Calculated properties

Crystal, Symmetry, Theory, B_0 [GPa]
monoclinic CsScP2S7, "C2, #5", r²SCAN+rVV10, 20
Ba3MgRu2O9, P-3m1, r2SCAN meta-GGA, 144
tetragonal Sr2Pb3, "P4/mbm, #127", r2SCAN meta-GGA, 34
Ba2CaV2O8, R-3m, r2SCAN meta-GGA, 84
triclinic (C4H10N2)(C6H6O2), "P-1, #2", r²SCAN+rVV10, 17
GeSi7O16, P3121, r2SCAN meta-GGA, 40
Y3Rh2Ir, P-3m1, r2SCAN meta-GGA, 124
monoclinic Ca2MgPd2, "C2/c, #15", r2SCAN meta-GGA, 56